Computed values

Formula & Space group & Case & Theory & two-signed Seebeck coefficient S (T = 600 K) [μV K⁻¹] \\
\hline
Sc2WB6 & R-3m & temperature: 600, bands: hse06, doping: 20 & Boltzmann transport in two models of scattering (r2SCAN's bands fitted to HSE06's, with spin-orbit coupling) & -30 \\